Simulation summary

formula	symmetry	theory	formation energy [eV/atom]
MgZr5N6	C2/m	PBEsol	-1.80